RPBE//rev-vdW-DF2 predicts that RuO(acac)* → Ru(acac)* + O* on the Ru(0001) surface (acac: acetylacetonate) (remark: this method puts whole depositions too far uphill) has a reaction energy (each species adsorbed separately) of -0.92 eV.
r²SCAN+rVV10//rev-vdW-DF2 gives CH2CH(CH2)O* → CH2CH(CH)O* + H* on Mo(111) (remark: not checked against measurements) a reaction energy (each species adsorbed separately) of -0.32 eV.